First-principles data

We ran r2SCAN with HSE06 band edges on rhombohedral samarium oxide fluoride (SmOF) [No. 166] and found that its p type limit above valence band is 1.55 eV and its n type limit below conduction band is 0.78 eV.